First-principles data

Compound & Case & Method & Remark & Result \\
\hline
polar orthorhombic (Pca21) Hf0.5Zr0.5O2 with N on 3.12% of the anion sites and compensating vacancies on 1.56% of the O sites & (111) film at 0% biaxial strain, one quasi-random Hf16Zr16O61N2 cell, single domain, axis 1 the long one and 3 along the polarization as counted from fluorite & r2SCAN & not checked against measurements & elastic constant C11 369 GPa; elastic constant C22 395 GPa; elastic constant C33 401 GPa; elastic constant C23 132 GPa; elastic constant C13 110 GPa; elastic constant C12 142 GPa \\
polar orthorhombic ZrO$_2$ whose cation sites are 6.25% La and 6.25% Sc, with 3.12% of the O sites vacant to compensate & fully relaxed, one Zr$_{28}$La$_2$Sc$_2$O$_{62}$ special quasirandom structure (SQS), single-domain, x_1 along the long axis and x_3 along P, with P referenced to fluorite & LDA & not checked against measurements; a more distorted form of the stress-free polar phase is lower & elastic constant C11 349 GPa; elastic constant C22 359 GPa; elastic constant C33 362 GPa; elastic constant C23 132 GPa; elastic constant C13 129 GPa; elastic constant C12 151 GPa \\
wurtzite-structure ZnO with 25% of its cation sites occupied by Cd & (0001) film, 0% biaxial strain, one Zn$_{36}$Cd$_{12}$O$_{48}$ SQS, single-domain & r2SCAN+rVV10 & not checked against measurements & elastic constant C11 186 GPa; elastic constant C12 126 GPa; elastic constant C13 113 GPa; elastic constant C33 184 GPa; elastic constant C44 30 GPa \\
wurtzite GaN co-doped with Zn (8.33% of cation sites) and Zr (8.33% of cation sites) & (0001) film, +2% biaxial strain, one Ga$_{40}$Zn$_4$Zr$_4$N$_{48}$ SQS, single-domain & PBEsol & not checked against measurements & elastic constant C11 282 GPa; elastic constant C12 105 GPa; elastic constant C13 94 GPa; elastic constant C33 282 GPa; elastic constant C44 83 GPa \\
wurtzite ZnO with Sn on 2.08% of the cation sites and compensating vacancies on 2.08% of the cation sites & stress-free, one quasi-random Zn46SnO48 cell, single domain & HSE06 & not checked against measurements & elastic constant C11 200 GPa; elastic constant C12 115 GPa; elastic constant C13 96 GPa; elastic constant C33 192 GPa; elastic constant C44 42 GPa \\
wurtzite ZnO with 4.17% Li on the cation sublattice compensated by V_O on 2.08% of O sites & cell and ions relaxed to zero stress, one Zn$_{46}$Li$_2$O$_{47}$ SQS cell, single ferroelectric domain & PBEsol & not checked against measurements & elastic constant C11 187 GPa; elastic constant C12 114 GPa; elastic constant C13 100 GPa; elastic constant C33 196 GPa; elastic constant C44 33 GPa \\
wurtzite GaN co-doped with Be (4.17% of cation sites) and Hf (4.17% of cation sites) & cell and ions relaxed to zero stress, one Ga$_{44}$Be$_2$Hf$_2$N$_{48}$ SQS cell, single ferroelectric domain & PBEsol & not checked against measurements & elastic constant C11 331 GPa; elastic constant C12 128 GPa; elastic constant C13 98 GPa; elastic constant C33 359 GPa; elastic constant C44 88 GPa \\
In-substituted wurtzite ZnO (cation-site fraction 8.33%) with compensating cation vacancies (cation-site fraction 4.17%) & cell and ions relaxed to zero stress, one Zn$_{42}$In$_4$O$_{48}$ SQS cell, single ferroelectric domain & PBEsol & not checked against measurements; the gap is narrow, which makes responses unsure & elastic constant C11 174 GPa; elastic constant C12 107 GPa; elastic constant C13 88 GPa; elastic constant C33 137 GPa; elastic constant C44 34 GPa \\